[rev-vdW-DF2//r2SCAN+rVV10] silicon (111) with a full monolayer of OH, one on each top-layer atom, etch step (*Si)3Si(OH) + HBr(g) → (*Si)2SiBr(OH) + *SiH (HBr breaking the Si-Si back bond), cell area 1.15 nm² (remark: not checked against measurements): ΔE_rxn from isolated reactants to product = -0.39 eV
[rev-vdW-DF2] reaction Zr(N(CH3)2)2* → Zr(CH3NCH2)(N(CH3)2)* + H* on Al-terminated D023-ZrAl3(110) (remark: this method puts whole depositions too far uphill): reaction energy E_rxn, non-interacting separate adsorbates = 0.00 eV
[RPBE//rev-vdW-DF2] surface step Al(C2H5)3Cl* → Al(C2H5)2Cl* + C2H5* on aluminum/copper-terminated η2-CuAl(001), cell axes b < c < a (remark: this method puts whole depositions too far uphill): reaction energy E_rxn, non-interacting separate adsorbates = -0.70 eV
[r2SCAN+rVV10] otherwise clean Ge(001)-2×1 under −3.0% in-plane strain, reaction PH2* → PH* + H* (decomposition of an adsorbed fragment; the group's H moves to a surface Ge atom that is two bonds from its site, and its P atom bonds to a surface Ge atom that is two bonds from its site) at the two atoms of one dimer (Ge-PH2 and Ge-H), 2.41 nm² supercell (remark: not checked against measurements): net energy change on reaction, ΔE = 0.40 eV, ΔE to the best-site product found = -0.09 eV
[rev-vdW-DF2] reaction Si3H8* → SiH3SiH2* + SiH3* on Ni/Si-terminated NiSi(111) precovered with 1.9 Me-amd per nm², 1.54 nm² cell, Me-amd: N,N'-dimethylacetamidinate (remark: not checked against measurements; the layer rearranges into a higher form than its reference, and a lower one may exist; an adsorbed state may be short-lived; it may split as it lands; the search may have missed a lower arrangement of the layer): reaction energy E_rxn, non-interacting separate adsorbates = -1.29 eV
[rev-vdW-DF2] HI* → H* + I* on Br-precovered Mo(110) (6.2 Br/nm²), supercell area of 1.12 nm² (remark: not checked against measurements): reaction energy E_rxn, non-interacting separate adsorbates = -2.21 eV
[RPBE//r2SCAN+rVV10] (101)-oriented alpha-cristobalite SiO2 with a silanol number of 4.9 OH/nm2 (all single silanols), reaction O-H* + O-Zr(NMe2)3* → (O)2Zr(NMe2)2* + HNMe2 (later ligand exchange; following O-H* + Zr(NMe2)4 → O-Zr(NMe2)3* + HNMe2; the grafted Zr is bonded to one O and one OH of the surface), cell area 1.63 nm² (remark: not checked against measurements; the starting surface has a lower form): reaction energy ΔE with the products at infinite separation = -0.93 eV, ΔE (reaction, separated products, best site found) = -1.09 eV, ΔE_rxn to the adsorbed products, prior to product desorption = -0.78 eV, E_des of the gas-phase product = -0.15 eV
[RPBE//rev-vdW-DF2] reaction chd* → cyclo[CH2CHCHCHCHCH]* + H* on Al/Ru-terminated RuAl(110), chd: 1,3-cyclohexadiene (remark: not checked against measurements): reaction energy E_rxn, non-interacting separate adsorbates = -0.34 eV
[RPBE//r2SCAN+rVV10] Si0.5Ge0.5(100) p(2×2), clean, with buckled (asymmetric) dimers, etch step (*Ge)(*GeCl)(*Si)SiCl → (*Ge)(*Si)SiCl2 + *Ge (Cl moving from its neighbour; once the site has reacted with 1 Cl2), cell area 1.22 nm² (remark: not checked against measurements; one random arrangement of the alloy): reaction energy = 1.21 eV
[rev-vdW-DF2] reaction ZrF* + H* → Zr* + HF* on Si-terminated ZrSi2(021) (axes c < a < b) (remark: this method puts whole depositions too far uphill): reaction energy E_rxn, non-interacting separate adsorbates = 2.48 eV
[RPBE//r2SCAN+rVV10] otherwise clean InAs(110), reaction H* + H* → H2(g) (recombinative desorption) at two top atoms that face each other across a trough (In-H and As-H), 1.57 nm² cell (remark: not checked against measurements): reaction energy with products at infinite separation = -0.66 eV, reaction energy with products still adsorbed = -0.62 eV, desorption energy of the gas-phase product = -0.04 eV
[RPBE//rev-vdW-DF2] transfer of the cyclo-CH2CHCHCHCHCH ligand from the Rh adatom of Rh(cyclo-CH2CHCHCHCHCH)* to the Rh(100) surface (remark: this method puts whole depositions too far uphill; a bond is so stretched that an adsorbate may be little more than its pieces): reaction energy E_rxn, non-interacting separate adsorbates = -0.29 eV
[RPBE//rev-vdW-DF2] bond-breaking step that turns adsorbed Hf(NH3)I3 into adsorbed Hf(NH2)I3 plus hydrogen adatom on Hf/N-terminated HfN(100) (remark: this method puts whole depositions too far uphill): reaction energy E_rxn, non-interacting separate adsorbates = -1.58 eV
[RPBE//rev-vdW-DF2] Langmuir–Hinshelwood step Co(tmeda)Cl2* + Al* → Co(tmeda)Cl* + AlCl* on Co(0001), tmeda: tetramethylethylenediamine (remark: this method puts whole depositions too far uphill; a bond is so stretched that an adsorbate may be little more than its pieces; a pose with a barely broken bond is lower): reaction energy E_rxn, non-interacting separate adsorbates = -0.95 eV
[r2SCAN+rVV10] glassy Al3O3N, reaction Al-N + HCl → Al-Cl + H-N of one molecule with one Al-N bond, reaction at Al having 2 Al–O and 2 Al–N bonds, cleaving a representative 1.89 Å bond to N that is 4-fold coordinated by Al at 95°, 105° and 127° to the cleaved bond (remark: this method missed its lab check on reaction energies; a learned potential made the glass; other bonds change too; the search is unsure in glasses with a metal; the molecule falls apart with no barrier): reaction energy relative to the gas-phase molecule and the pristine glass (negative = exothermic) = 1.87 eV
[r2SCAN+rVV10] amorphous SiO_x network with stoichiometry x = 1.75 (represented by Si40O70), reaction Si-O + HCl → Si-Cl + H-O of one molecule with one Si-O bond, a single typical 1.63 Å bond between the attacked Si (bound to 4 O) and the leaving O (bound to 2 Si, bond angle 137°) (remark: this method missed its lab check on reaction energies; the glass is a bond-switching model): reaction energy relative to the gas-phase molecule and the pristine glass (negative = exothermic) = 0.88 eV